substitutional Mo at the Ir site of the Σ5 (310)[001] symmetric tilt grain boundary in CsCl-type IrAl, 1 solute atom per 0.85 nm²
functional: RPBE
remark: not checked against measurements
Rice-Wang change in the work of separation per solute atom (negative if embrittling) (solute left where the cleavage finds it): 1.16 eV

amorphous In-Ga-Zn-O (In:Ga:Zn = 3:1:1), In atom (bonded to 4 O and 1 H; to 6 O without the defect; 2.04 Å from the defect) at an O vacancy holding one H (charge +1; as H on metal; the missing O was bonded to 4 In; nearest metals In at 2.1 Å, In at 2.3 Å, In at 2.3 Å, In at 2.5 Å and In at 3.1 Å)
functional: r²SCAN
remark: not checked against measurements; a learned potential made the glass; without the cell's charged background, about 0.2 eV higher per unit of positive charge; with the core hole its sign may differ
initial-state In 1s binding-energy shift (relative to its element's mean in the defect-free film): 0.46 eV
initial-state In 1s binding-energy shift (relative to the same atom without the defect): 0.32 eV

gallium zinc oxide (amorphous, 5 Ga per 1 Zn), O atom (bonded to 3 Ga; 2.89 Å from the defect) at interstitial H (charge -1; as H on metal; nearest metals Ga at 1.6 Å, Ga at 2.1 Å, Ga at 2.5 Å, Ga at 3.0 Å and Ga at 3.7 Å)
functional: r²SCAN
remark: such values missed their lab check; a learned potential made the glass; usually not the lowest form at this charge; includes a lasting rearrangement of the glass
quadrupole coupling C_Q of ¹⁷O: 4.19 MHz
field-gradient asymmetry η: 0.74

antipolar orthorhombic (Pbca) ZrO<sub>2</sub> doped with 6.25 cat.% Sr, charge-compensated by oxygen vacancies on 3.12% of the O sites, -2% biaxial strain relative to the polar phase's (001) plane, lowest-energy orientation for this phase, one Zr<sub>30</sub>Sr<sub>2</sub>O<sub>62</sub> SQS cell
functional: HSE06 on r²SCAN+rVV10 geometries
remark: not checked against measurements
calculated band gap (counting any defect levels): 5.34 eV

Ge(100)-(2×1), with one OH and one H on each dimer, and every OH on the same side of the row, Al atom (in C4H10AlO; bonded to O and C, and to 2 O of the surface) of the adsorbed product of the step O-H* + AlMe2(OiPr) → O-AlMe(OiPr)* + CH4, coverage 0.78 per nm²
functional: PBEsol ΔSCF on r²SCAN+rVV10 geometries
remark: its lab check passed, but had no case like this; its calibration, in a metal, may not carry over; the product may have lower forms
core-level Al 2p3/2 binding energy (from the vacuum level of the adsorbate-free surface, calibrated to one measured line): 77.71 eV

interfacial Co in the Ir(111)/Al<sub>2</sub>O<sub>3</sub>(0001) coincidence interface (alpha polymorph of Al<sub>2</sub>O<sub>3</sub>, Al-terminated), solute coverage 1 atom per 0.77 nm², 3:1 coincidence cell, 30° rotation, Al<sub>2</sub>O<sub>3</sub> strained -1.1% and -1.1%
functional: GGA-PBEsol
remark: not checked against measurements; an idealized interface, with no sites tried inside the Al2O3; the cell's two interfaces act on each other across the thin layer
segregation energy from a substitutional site in bulk Ir (negative if bound) (most stable site): -0.28 eV

Ir(100): cyclo[C(CHO)CHCHCHCH]* → cyclo[C(CO)CHCHCHCH]* + H*
functional: rev-vdW-DF2
remark: this method missed its lab check
activation barrier from the adsorbed reactant: 0.66 eV

the reaction TiF4(g) + 8 SiH2I2(g) → TiSi2(s) + 4 SiI4(g) + 2 SiF2(g) + 8 H2(g)
functional: CCSD(T) with measured sublimation enthalpies and rev-vdW-DF2's formation energy of the solid
reaction enthalpy at 298 K: 0.75 eV